orthorhombic La3 Pd3 Pt1 (space group Imm2) by r2SCAN meta-GGA → atomic volume 24.4 Å³/atom
triclinic Ag1 Br6 Cu1 (space group P1̄) by r2SCAN+rVV10 → atomic volume 30.1 Å³/atom